When TaNiGa [F-43m] (at 300 K) is calculated with r2SCAN meta-GGA, the median free path (heat carriers) is 160 nm, the median speed (heat carriers) is 2.9 km/s and the median lifetime (heat carriers) is 51 ps.
We ran r2SCAN+rVV10 on Sr5Sn2P6 [Pbam] (at 600 K) and found that its median free path (heat carriers) is 16 nm, its median speed (heat carriers) is 2.4 km/s and its median lifetime (heat carriers) is 6.0 ps.